DFT results

## Cl-covered Si(001)-2×1, reaction AsH3(g) + Cl* → AsH2* + HCl(g) (exchange with a surface group; the two bonds swap partners) at a surface Si atom, 2.36 nm² cell
transition-state theory on rev-vdW-DF2//r²SCAN+rVV10 results
remark: not checked against measurements
log10 of the reaction rate per free site (s⁻¹) from the gas phase at 1 Torr and 400 °C: -4.7
log10 of the reaction rate per free site (s⁻¹) from the gas phase at 1 Torr and 600 °C: -3.0
log10 of the reaction rate per free site (s⁻¹) from the gas phase at 1 Torr and 800 °C: -1.8
log10 of the reaction rate per free site (s⁻¹) from the gas phase at 1 Torr and 1000 °C: -1.0

## SiO2(101) surface (α-cristobalite) bearing 4.9 OH/nm² as single silanols, reaction O-Si(nPr)(OMe)2* + H2O → O-Si(nPr)(OH)(OMe)* + MeOH (co-reactant's ligand exchange; following O-H* + Si(nPr)(OMe)3 → O-Si(nPr)(OMe)2* + MeOH; the grafted Si is bonded to one O of the surface), surface cell area 1.63 nm²
transition-state theory on rev-vdW-DF2//r²SCAN+rVV10 results
remark: r2SCAN+rVV10 missed its lab check on barriers; a higher saddle may lie on the way
log10 of the reaction rate per free site in s⁻¹ from the gas at 1 Torr and 100 °C: -7.1
log10 of the reaction rate per free site in s⁻¹ from the gas at 1 Torr and 200 °C: -5.5
log10 of the reaction rate per free site in s⁻¹ from the gas at 1 Torr and 300 °C: -4.4
log10 of the reaction rate per free site in s⁻¹ from the gas at 1 Torr and 400 °C: -3.7
lg(k/s⁻¹), adsorbed state → TS, at 100 °C: -4.3
lg(k/s⁻¹), adsorbed state → TS, at 200 °C: -0.9